With PBEsol on rescaled r2SCAN geometries, we obtain for a free-standing 1.11 nm thick (001) film of NiSi (Pnma) (16 atomic layers, both faces Si-terminated and cut 0.59 Å above the next Ni layer, with 5.9 F atoms/nm² adsorbed in an ordered layer on the top face, 300 K, current along [010]) (remark: not checked against measurements) a ballistic conductance per width (Fermi level shifted by -0.2 eV) of 7.59 G₀/nm, a ballistic conductance per width (Fermi level shifted by -0.1 eV) of 8.27 G₀/nm, a ballistic conductance per width (Fermi level shifted by +0.1 eV) of 7.90 G₀/nm and a ballistic conductance per width (Fermi level shifted by +0.2 eV) of 7.36 G₀/nm.

Calculations on an O atom (neighbours Ga at 1.86 Å (which has 3 O), Zn at 1.96 Å (4 O), Zn at 2.09 Å (5 O), Zn at 2.10 Å (4 O); 3.26 Å from the defect) at an O vacancy with one H 3.4 Å away (charge 0; as H on metal; the missing O was bonded to 2 Ga and 1 Zn; the metals nearest to the vacant site are Ga at 1.3 Å, Ga at 2.0 Å, Zn at 2.6 Å, Zn at 3.1 Å and Zn at 3.4 Å) in amorphous 1:1:2 indium-gallium-zinc oxide with LAK on r2SCAN geometries (remark: a learned potential made the glass; this form is never the stable one in HSE06) yield a net s spin on the atom (in its PAW sphere) of 0.003 electrons and a net p spin on the atom (in its PAW sphere) of 0.061 electrons.

With PBEsol on rescaled r2SCAN geometries, we obtain for a free-standing 0.47 nm diameter [2-1-10] nanowire of Cu-Al compound Cu2Al3 (P-3m1) (wire stoichiometry Al3Cu2, 5 atoms in the 1D unit cell) (remark: run without spin, though it may be magnetic) a density of states at the Fermi level of 1.05 states/(eV atom).

With DFT (r2SCAN), we obtain for C_N-Va_N in beta-silicon nitride (N sites: CN = 3 to Si, d_avg = 1.73 Å, and CN = 3 to Si, d_avg = 1.74 Å, M = 0 μB (q = 0), 1 μB (q = -1)) (remark: this method missed its lab check) a transition level above valence band (0/-1) of 2.85 eV and a transition level below conduction band (0/-1) of 2.14 eV.

With r2SCAN+rVV10, we obtain for Hf-site co-substituted SrHfO3 perovskite (1 Zn + 2 Ta, 8-f.u. cell) (lowest-energy config. found, stress = 0, SG P-1, pseudocubic a ≤ b ≤ c) (remark: this method missed its lab check) a soft-mode frequency along a of 207 cm-1, a soft-mode frequency along b of 188 cm-1, a soft-mode frequency along c of 188 cm-1, a soft-mode share of the ionic permittivity along a of 0.12, a soft-mode share of the ionic permittivity along b of 0.10 and a soft-mode share of the ionic permittivity along c of 0.13.

Calculations on the elementary step CHC(O)CHCC* + * → CCCHC(C)O* + H* on Rh(100) with harmonic transition-state theory on r2SCAN+rVV10//rev-vdW-DF2 (remark: the same calculation in rev-vdW-DF2 missed its lab check on barriers) yield a log10 of the forward rate constant in s⁻¹ (200 °C) of 7.6, a log10 of the forward rate constant in s⁻¹ (300 °C) of 8.8, a log10 of the forward rate constant in s⁻¹ (400 °C) of 9.6 and a log10 of the backward rate constant in s⁻¹ (300 °C, per site at unit coverages) of 6.4.

Calculations on cyclo[C(CH3)(SiH)CHCHCHCH]* dissociating to (MeCp)* + SiH* on the silicon-terminated ZrSi2(021) surface (axes c < a < b) with harmonic transition-state theory on r2SCAN+rVV10//rev-vdW-DF2 (remark: the same calculation in rev-vdW-DF2 missed its lab check on barriers) yield a log10 of the forward rate constant in s⁻¹ (200 °C) of 10.1, a log10 of the forward rate constant in s⁻¹ (300 °C) of 10.8, a log10 of the forward rate constant in s⁻¹ (400 °C) of 11.4 and a log10 of the backward rate constant in s⁻¹ (300 °C, per site at unit coverages) of 3.0.

With RPBE at r2SCAN's lattice, we obtain for Si_Hf-Va_O in hafnon (hafnium silicate) (charge -2, C1 symmetry, atom: the defect's Si, with 3 O as neighbours) a single-atom (Einstein) wavenumber (stiffest axis, with all other atoms held) of 281 cm-1.

With transition-state theory on RPBE with PBEsol's prefactor, we obtain for one adsorbed Rh atom on an Pd(111) substrate (remark: the same calculation in r2SCAN+rVV10 missed its lab check on barriers; the slab's magnetism may be an artefact; only a scale, as the barrier is under 3 kT) a rate per path of hopping in the easiest direction (100 °C) of 1.3e+11 s⁻¹, a rate per path of hopping in the easiest direction (250 °C) of 2.9e+11 s⁻¹ and a rate per path of hopping in the easiest direction (400 °C) of 4.7e+11 s⁻¹.

With r2SCAN+rVV10, we obtain for antipolar orthorhombic (Pbca) ZrO2 with Ga on 6.25% of the cation sites and compensating vacancies on 1.56% of the O sites (clamped to the polar phase's (001) plane at +1% biaxial strain, in its own lowest orientation, one quasi-random Zr30Ga2O63 cell) (remark: not checked against measurements) a theoretical band gap (counting any defect levels) of 4.0 eV.

Calculations on an O atom (bonded to 2 Ga and 1 Zn at 1.83 to 1.95 Å) in amorphous Ga-Zn oxide (Ga:Zn = 5:1) (defect-free, quenched sample 7) with r2SCAN with semicore states (remark: such values missed their lab check; a learned potential made the glass) yield a quadrupole coupling C_Q of ¹⁷O of 5.17 MHz.

Calculations on an O vacancy with added NH near the interface of amorphous SiO2 on β-Ga2O3(-201) (1.0 Å into the β-Ga2O3 from interface 1) with DFT (r2SCAN) (remark: one site in one model; the passivant doesn't stay bonded at the defect; this method missed its lab check) yield a O-H bond length (charge state 0) of 0.965 Å, a harmonic O-H stretch wavenumber (charge state 0) of 3785 cm-1, an anharmonic O-H stretch wavenumber (charge state 0) of 3620 cm-1, a harmonic O-D stretch wavenumber (charge state 0) of 2755 cm-1 and an anharmonic O-D stretch wavenumber (charge state 0) of 2667 cm-1.

Calculations on Cd migration by the vacancy mechanism in MoSi2 (I4/mmm) (on Si's site, paired with a vacancy of Si, rich limits set by the pure elements or spontaneous vacancies, ignoring other compounds) with optB86b-vdW on r2SCAN geometries (remark: the same calculation in r2SCAN missed its lab check; may not be converged with the cell's size; diffusion in real samples may be far faster) yield an activation energy of diffusion with equilibrium vacancies (Mo-rich) of 2.37 eV and an activation energy of diffusion with equilibrium vacancies (Si-rich) of 3.06 eV.

With r2SCAN ΔSCF, we obtain for Ca_Al-Hf_Al in sapphire (alumina) (charge 0, atom: O with 2 Al at 1.84 to 1.86 Å, 1 Hf at 2.06 Å and 1 Ca at 2.36 Å, 2.1 Å from the defect) (remark: such values missed their lab check) a core-level O 1s binding-energy shift (relative to the perfect crystal) of -0.38 eV, an initial-state part of the O 1s shift (relative to the perfect crystal) of -0.12 eV and a final-state (screening) part of the O 1s shift (relative to the perfect crystal) of -0.26 eV.

With r2SCAN ΔSCF on r2SCAN+rVV10 geometries, we obtain for a surface In atom (bonded to 5 O, and to O of the adsorbate; 0.9 Å below the adsorbate-free surface's top heavy atom; one of 2 alike) beside reacted HCOOH (split into CHO2 (on In) and H (on O)) on bare (111) slab of bixbyite-phase In2O3 (adsorbed at an areal density of 0.56/nm²) (remark: its calibration, in a metal, may not carry over; other products may be lower) a core-level In 3d5/2 binding energy (from the vacuum level of the adsorbate-free surface, calibrated to one measured line) of 449.57 eV.

With PBEsol on HSE06 geometries, we obtain for Nb_Hf-Sr_Hf in baddeleyite-type hafnium oxide (charge 0, spin 1/2, about C1 symmetry, nucleus: Sr with 7 O at 2.33 to 2.47 Å, part of the defect, 2.37 Å from the atom with the most spin) (remark: this charge is never the stable one) a net spin on the atom (in its Voronoi cell) of 0.018 electrons.

Calculations on AlN(10-10), with one F on each top Al and one H on each top N, after replacing 1.1 N per nm² by 3 F each (0.93 nm² cell) with r2SCAN+rVV10 (remark: a rebuilt layer, which a real surface needn't reach; from a provisional projection) yield a mean F-Al ICOHP (added F bonded to 2 Al) of -5.30 eV and a mean F-Al bond order ICOBI (added F bonded to 2 Al) of 0.39.

With harmonic transition-state theory on RPBE//rev-vdW-DF2, we obtain for SiCl4(ads) → SiCl3(ads) + Cl(ads) on NiSi2(111) (Si termination, Si precoverage 13.0 nm⁻²) (surface cell area 1.15 nm²) (remark: the surface itself rearranges; the saddle is mainly another motion than the bond's breaking) a log10 of the backward rate constant in s⁻¹ (300 °C, per site at unit coverages) of -3.9.

With HISS, we obtain for interstitial H in amorphous In-Ga-Sn-Zn oxide (In:Ga:Sn:Zn = 2:1:1:2) (N = 145 atoms, sample 5) (remark: a learned potential made the glass; not checked against measurements) a transition level below conduction band (+1/-1, between each charge's most stable site, counting only the hydride at -1) of -0.84 eV and a transition level below conduction band (+1/-1, between each charge's most stable site) of -0.30 eV.

With DFT (r2SCAN), we obtain for interstitial Ni at the 30° Shockley partial in Ge (Fd-3m) (Burgers vector 1/6⟨112⟩, line along ⟨110⟩, glide plane (111), core structure: glide set, with its core atoms paired along the line, one defect per 16.1 Å of line) a distance from Ni to its nearest atom (in the bulk, charge 0) of 2.40 Å, a Löwdin charge of Ni (in the bulk, charge 0) of 0.49 e and a relaxation volume (in the bulk, charge 0) of 7.5 Å³.

With RPBE//r2SCAN+rVV10, we obtain for the reaction Cd(OCH3)* + F* + Si(CH3)3(OCH3)(g) → Cd(OCH3)2* + SiF(CH3)3(g) at a top Cd atom (originally bonded to 7 F) on CdF2(111) (1.50 nm² cell) (remark: not checked against measurements; a state may be metastable) a reaction energy of the ligand's uptake of -0.12 eV.

With DD-PBE0 on r2SCAN geometries, we obtain for an extra Ag atom in organosilicate glass (SiCOH) with two methyl groups to three Si (charge +1, Fermi level at mid-gap, mean over cells' lowest sites) (remark: not checked against measurements; the glass is a bond-switching model) a solution energy (against a free Ag atom) of -1.11 eV.

With HSE06 on r2SCAN geometries, we obtain for a Zn atom (neighbours O at 2.00, 2.13 and 2.14 Å; H at 1.65 Å; nearest metal Zn at 2.81 Å; 1.65 Å from the defect) at an O vacancy holding one H (charge 0; as H on metal; the missing O was bonded to 1 Ga and 2 Zn; nearest metals Zn at 1.7 Å, Ga at 1.9 Å, Zn at 2.3 Å, Zn at 3.2 Å and Zn at 3.4 Å) in Ga-Zn-O in the amorphous phase (Ga:Zn at. ratio 1:2) (remark: a learned potential made the glass; it may ionize in a larger cell; this form is never the stable one in HSE06) a net s spin on the atom (in its PAW sphere) of 0.002 electrons, a net p spin on the atom (in its PAW sphere) of 0.017 electrons and a net d spin on the atom (in its PAW sphere) of 0.019 electrons.

With RPBE on r2SCAN geometries, we obtain for Ge on Ni's site in amorphous Ni50Ta50 (mean over sites) (remark: not checked against measurements; a learned potential made the glass; only 2 sites gave a value) a substitution energy (against bulk Ge and bulk Ni) of 0.01 eV.

Calculations on a Ga atom (bonded to 3 O at 1.86 to 1.91 Å and 1 N at 1.87 Å; bonded to the added N; 2.6 Å into the amorphous InGaZnO4 from the interface) at an O vacancy with added N (charge -1; 1.3 Å into the amorphous InGaZnO4 from the interface) in a stack of amorphous SiO2 on an amorphous InGaZnO4 substrate with HSE06 ΔSCF (remark: atoms' shifts narrowly missed their lab check; one small model of the interface) yield a core-level Ga 2p binding-energy shift (relative to the same atom without the defect) of -0.65 eV.

Calculations on C on Si's site next to F on C's site in 4H-SiC (P63mc) (4H polytype, charge -1, on the C site with 4 Si at 1.88 to 1.90 Å and the Si site with 4 C at 1.89 to 1.90 Å, atom: Si with 1 F at 1.62 Å and 3 C at 1.83 to 1.86 Å, 1.6 Å from the defect) with DFT (r2SCAN) yield a Bader charge of Si (ground state) of 2.85 e and a change in the Bader charge of Si (from the perfect crystal) of 0.11 e.

With DFT (r2SCAN), we obtain for zinc oxide (P63mc) (WZ phase, relaxed [0001] tensile test, constant P = −2 GPa, σ and ε referenced to the hydrostatic state) a volume change (at 15% tensile strain) of 7.8 %, a volume change (at 15.6% tensile strain) of 8.6 %, a volume change (at 16.2% tensile strain) of 9.3 % and a volume change (at 17.5% tensile strain) of 16.1 %.

Calculations on an In atom (bonded to 6 O; 3.72 Å from the defect) at an O vacancy (charge +2; the missing O was bonded to 4 In; nearest metals In at 2.3 Å, In at 2.5 Å, In at 2.5 Å, In at 3.1 Å and In at 3.6 Å) in amorphous 10:1:1 indium-gallium-zinc oxide with DFT (r2SCAN) (remark: such values missed their lab check, which had only other elements; a learned potential made the glass; the sign means little, as η is near 1) yield a quadrupole coupling C_Q of ¹¹⁵In of 291 MHz and a field-gradient asymmetry η of 0.95.

With HSE06 ΔSCF on r2SCAN geometries, we obtain for a random atom in amorphous 1:1:4 indium-gallium-zinc oxide (undefected) (remark: not checked against measurements; a learned potential made the glass) a core-level Ga 2p binding-energy shift (relative to its element's mean in the defect-free film, mean over 12 sites) of 0.00 eV, a core-level Ga 2p binding-energy shift (relative to its element's mean in the defect-free film, lowest of 12 sites) of -0.42 eV, a core-level Ga 2p binding-energy shift (relative to its element's mean in the defect-free film, highest of 12 sites) of 0.47 eV, a scatter (1σ) of the core-level Ga 2p binding-energy shift (over 12 sites) of 0.26 eV, a core-level In 3d binding-energy shift (relative to its element's mean in the defect-free film, mean over 12 sites) of -0.05 eV and a core-level In 3d binding-energy shift (relative to its element's mean in the defect-free film, lowest of 12 sites) of -0.32 eV.

Calculations on an adsorbed cobalt cluster of 3 atoms on clean monoclinic WO3(001) (non-reacted adsorption configuration) with r2SCAN+rVV10 (remark: this method missed its lab check; may include a change of the surface itself; an atom lies within the surface) yield an energy of the heaped or upright form less the flat-lying form of 0.62 eV.

With DFT (r2SCAN), we obtain for an O atom (bonded to 2 In and 2 Ga; 2.74 Å from the defect) at an O vacancy with one H 3.4 Å away (charge +1; as H on metal; the missing O was bonded to 1 In and 3 Ga; the metals nearest to the vacant site are Ga at 1.8 Å, Ga at 2.0 Å, Ga at 2.2 Å, In at 2.7 Å and Ga at 3.3 Å) in In-Ga-O in the amorphous phase (In:Ga at. ratio 1:2) (remark: such values missed their lab check; a learned potential made the glass) a quadrupole coupling C_Q of ¹⁷O of -2.10 MHz and a field-gradient asymmetry η of 0.83.

With DFT (PBEsol), we obtain for Hf0.5Zr0.5O2:Sr (Pca2₁, 3.12% cation-site substitution, 1.56% of O sites vacant for charge balance) (on a (111) polar-phase template at -1% epitaxial strain, in its own energetically favored orientation, one Zr16Hf15SrO63 quasirandom configuration) (remark: not checked against measurements) a shortest edge of the pseudocubic cell of 5.025 Å, a middle edge of the pseudocubic cell of 5.064 Å and a longest edge of the pseudocubic cell of 5.229 Å.